Within HSE06@PBE, the silver lead tin selenide Ag2PbSnSe4 (No. 5) is found to have a computed band gap of 1.04 eV. The (11-20) surface of Ga2AlAs3 (P3m1) (6.0 Å film) was studied in PBE+D3(BJ), where its electron affinity equals 4.87 eV.